Simulation summary

[crystal optics for second-harmonic generation (r2SCAN's bands, shifted to HSE06's gap)] MgZnS2 in Pna21, wavelength: 1064: birefringence value (Δn) at λ = 1064 nm = 0.022, short-wavelength phase-matching limit of the SHG output = 924 nm